At the DFT-HSE06 level, O$_{\mathrm{F}}$ (site 2 of 3) in cryolite-type sodium hexafluoronickelate(III) (1 of 24 replaced) shows a theoretical widest gap near the Fermi level of 3.142 eV, a theoretical gap between filled and empty levels of 3.142 eV, a net spin moment of the cell of 5 μB and a largest spin moment on one atom of 0.917 μB.
According to DFT-r2SCAN, a (110)-oriented film of Al$_{2}$SbBi (with a thickness of about 9 Å) has an electron affinity of 3.94 eV.
At the DFT-r2SCAN level, Al$_{12}$Ga$_{9}$In$_{3}$Ge$_{2}$As$_{22}$ [P1, triclinic] (pair in the close arrangement) shows a shortest distance between the two Ge atoms of 2.989 Å.
At the DFT-r2SCAN level, PdRhLaSbAs (100) [P4/nmm, tetragonal] (d$_{slab}$ = 17.9 Å) shows a density of states within about 0.2 eV of the Fermi level of 0.508 states/eV per atom.